Simulation summary

[LDA] ordered Ti0.5Zr0.5Te2 [No. 10], free-standing 2D crystal, 2-layer (remark: doubtful: the k-mesh, or the interpolation on it, may be too coarse): density of states within about 0.2 eV of the Fermi level = 0.337 states/eV per atom
[PET-MAD-S 1.6 (machine-learned potential)] CaZnSnSe4 [No. 39]: shear modulus (Hill average) = 15.79 GPa, Young's modulus (Hill average) = 39.91 GPa, highest zone-centre vibration of the computed cell = 252.7 cm⁻¹, Poisson's ratio (Hill average) = 0.264, longitudinal speed of sound in a polycrystal = 3.298 km/s, transverse speed of sound in a polycrystal = 1.869 km/s
[MACE-MPA-0 (machine-learned potential)] NbWTe4 [No. 187], neutral native tungsten interstitial (W_i), 24-atom supercell, elemental reference states (remark: doubtful: it includes the strain energy of another functional's geometry): formation energy = 2.7 eV
[GGA-PBEsol] Cd3SeTe2 [No. 119], (1 0 0) slab, 9.0 Å thick layer: mean distance to the nearest neighbour = 2.681 Å, distance between the film's outermost nuclei = 7.291 Å, shortest distance between two atoms = 2.580 Å
[GGA-PBE] ordered Ga0.5Al0.5As, (11-20) surface slab, approximately 8 Å thick, {110} in cubic notation, with phosphorus replacing the outermost arsenic: calculated smallest direct gap = 1.506 eV
[vdW-DF-cx] Ta2NbN3 [No. 187], neutral niobium-on-tantalum antisite defect (NbTa), 24 atoms/cell: density of states within about 0.4 eV of the Fermi level = 0.088 states/eV per atom
[PBE+D3(BJ)] VSe2 [P-3m1], sheet, 2 layers: mean distance to the nearest neighbour = 2.473 Å, height between the outermost atoms = 9.189 Å, mean spacing of the layers = 6.010 Å
[rev-vdW-DF2] GeBiSbTe4 [R3m]: hole mass (harmonic mean over directions) = 0.065 m_e
[GGA-PBE] ordered Hg0.5Zn0.5Se [No. 186] (remark: doubtful): shear modulus (Hill average) = 17.54 GPa, Young's modulus (Hill average) = 46.93 GPa, elastic constant C11 = 68.91 GPa, elastic constant C12 = 38.43 GPa, elastic constant C13 = 32.22 GPa, elastic constant C33 = 92.09 GPa
[GGA-PBE] L12 PdAu3, neutral interstitial boron (B_i), 32-atom supercell, Au-rich conditions (remark: doubtful: it includes the strain energy of another functional's geometry): formation energy = 1.0 eV
[GGA-PBEsol] ordered RbK0.5Na0.5S3 [No. 8]: formation energy = -0.8 eV/atom
[GGA-PBE] cadmium metastannate (CdSnO3) [No. 12], (0 0 1) slab, 7.2 Å thick layer: electron affinity = 6.3 eV
[HSE06] GeSiO4 [P-421m], (001) surface, 16.7 Å film: calculated smallest direct gap = 2.763 eV
[optB88-vdW] 3R-tungsten disulfide, free-standing 2D crystal, 3-layer (remark: doubtful): electron affinity = 4.4 eV
[rSCAN] manganese monogermanide (MnGe) [No. 198], (0 0 1) slab, 9.4 Å thick layer (remark: doubtful): work function = 4.4 eV
[GGA-PBE] AuAg [R-3m], neutral O interstitial, 32-atom cell (remark: doubtful): density of states within about 0.4 eV of the Fermi level = 0.276 states/eV per atom